At the PBEsol on r2SCAN+rVV10 geometries level, a shorted capacitor of polar (Pca21) Hf0.5Zr0.5O2 (001) between W(110) electrodes (8 cation planes thick, ordered alloy, bcc W strained to fit the film, abrupt single-domain model, polarization counted from cubic fluorite, with La in place of all the outermost cations and 1/2 O removed for each outermost cation at its top interface, polarized toward the top interface) (remark: not checked against measurements) shows a shift of the top interface's electron barrier from the stoichiometric interface's of -0.28 eV.

According to r2SCAN+rVV10, (001)-oriented polar orthorhombic Hf0.5Zr0.5O2 (space group Pca2_1) between short-circuited (110)-oriented molybdenum electrodes (8 cation planes thick, ordered alloy, bcc Mo strained to fit the film, abrupt single-domain model, polarization counted from cubic fluorite, with W in place of all the outermost cations and 1 O added for each outermost cation at its top interface, polarized toward the top interface) (remark: not checked against measurements) has a shift of the top interface's electron barrier from the stoichiometric interface's of 0.01 eV.

According to PBEsol on r2SCAN+rVV10 geometries, (111)-oriented polar orthorhombic Hf0.5Zr0.5O2 (space group Pca2_1) between short-circuited (0001)-oriented ruthenium electrodes (6 cation planes thick, ordered alloy, hcp Ru strained to fit the film, abrupt single-domain model, polarization counted from cubic fluorite, with Nb in place of all the outermost cations and 1/2 O added for each outermost cation at its top interface, polarized toward the top interface) (remark: not checked against measurements; the film became distorted at an interface) has a shift of the top interface's electron barrier from the stoichiometric interface's of -0.22 eV.